Simulation summary

As DB (neighbors: 2 Ga, 1 In) with F added, close to the interface between Al<sub>2</sub>O<sub>3</sub> and In<sub>0.5</sub>Ga<sub>0.5</sub>As(110), 1.0 Å into In<sub>0.5</sub>Ga<sub>0.5</sub>As from interface 2, bottom In<sub>0.5</sub>Ga<sub>0.5</sub>As (110) face / Al<sub>2</sub>O<sub>3</sub> by r2SCAN (remark: one site in one model; a metastable level in HSE06; a lower structure may be missing; the passivant doesn't stay bonded at the defect; the defect moves or rebonds away from this site; its depth differs with its charge; the same calculation in HSE06 missed its lab check) → E(-1/-2) − E<sub>V</sub>, with E<sub>V</sub> of In<sub>0.5</sub>Ga<sub>0.5</sub>As 0.02 eV